Calculated properties

- Si dangling bond (backed by two O and one Si) with added F near the interface of SiO2 on Si(001) (model 2), 0.9 Å into the amorphous SiO2 from interface 1: HSE06 (remark: one site in one model; the defect moves or rebonds away from this site; the site was built around H, so may be tight; a lower structure may be missing; not checked against measurements) energy of the passivation reaction with respect to free F2 molecules, for a Fermi level at the center of the Si bandgap (negative values exothermic) -4.44 eV, E(products) − E(reactants) for passivation by HF yielding 1/2 H2, with εF at silicon midgap -1.54 eV
- F-decorated O vacancy near the interface of amorphous La2O3 on amorphous SiO2, 2.4 Å into the amorphous La2O3 from interface 1: HISS (remark: one site in one model; a lower structure may be missing; not checked against measurements) reaction energy of passivation with F2 as the atomic reservoir, EF at midgap of amorphous La2O3 (negative if exothermic) -5.42 eV, passivation reaction energy with HF as source and 1/2 H2 as by-product, EF at mid-gap of amorphous La2O3 (negative if exothermic) -2.38 eV
- •N≡Si2Ga dangling bond with an added F, near the interface of Si3N4 on polar-face Al0.25Ga0.75N, 1.4 Å into the amorphous Si3N4 from interface 1, the metal face, (0001), of Al0.25Ga0.75N against Si3N4: r²SCAN (remark: one site in one model; the site was built around H, so may be tight; a lower structure may be missing; the passivant doesn't stay bonded at the defect; the defect moves or rebonds away from this site; not checked against measurements) energy of reaction for passivation, with the atomic chemical potential fixed by F2 molecules and EF at the centre of the Al0.25Ga0.75N band gap (negative if energy is released) -1.34 eV, passivation energy E_pass (HF in, 1/2 H2 out, negative = exothermic) at midgap Fermi level of Al0.25Ga0.75N 1.48 eV
- vacant O site with F introduced at the defect near the boundary between Si4O5N2 and (001)-oriented Si, 4.7 Å into the amorphous Si4O5N2 from interface 1: HSE06 (remark: one site in one model; not checked against measurements) energy of the passivation reaction with respect to free F2 molecules, for a Fermi level at the center of the Si bandgap (negative values exothermic) -5.00 eV, E(products) − E(reactants) for passivation by HF yielding 1/2 H2, with εF at silicon midgap -2.09 eV